DFT results

When a neutral V_Ti center in CrTiHfN3 in P3m1 (24-atom cell, from the pure elements) is calculated with HSE06 (remark: not the ground state; doubtful: it includes the strain energy of another functional's geometry), the energy of formation is 2.71 eV.